First-principles data

| Crystal | Space group | Method | Electronic contribution to the dielectric constant from r2SCAN |
|---|---|---|---|
| Si(SeO4)2 | C2/c | r²SCAN | 2.81 |